Simulation summary

DFT-r2SCAN gives manganese at the Σ5 (210)[001] symmetric tilt grain boundary in fcc iridium (Ir substitutional site, 2.8 Å off the boundary plane, 1 solute/0.83 nm²) (remark: this method missed its lab check) a ΔE_seg (bulk Ir substitutional reference, negative = exothermic segregation) of -0.09 eV.

DFT-r2SCAN predicts that Mg at the coherent interface of Ir(111) with Ru(0001) (one solute atom per 0.77 nm², matched at 1:1 surface cells, rotated by 0°, Ru strained by 0.5% and 0.5%) (remark: not checked against measurements; an idealized interface, with no sites tried inside the Ru) has an E_seg at the most favorable segregation site, relative to a substitutional site in bulk Ir (negative if bound) of 0.04 eV.

RPBE gives interfacial Zr in the Ir(111)/SiO2(0001) coincidence interface (crystalline SiO2, α-quartz structure, O-terminated) (0.83 nm² of interface per solute atom, surface cell ratio 13:4, relative rotation 13.9°, residual SiO2 strain -0.4% / -0.4%) (remark: not checked against measurements; an idealized interface, with no sites tried inside the SiO2; the partner has distorted; may depend strongly on the coverage) an E_seg at the most favorable segregation site, relative to a substitutional site in bulk Ir (negative if bound) of -3.35 eV.

RPBE predicts that Ti at the coincidence interface of Ir(111) with Ti(0001) (1 solute per 1.02 nm², 16:13 surface unit cell match, twist angle 13.9°, Ti strain 2.7% and 2.7%) (remark: not checked against measurements; an idealized interface, with no sites tried inside the Ti; the interface's composition is only metastable) has an E_seg at the most favorable segregation site, relative to a substitutional site in bulk Ir (negative if bound) of 0.17 eV.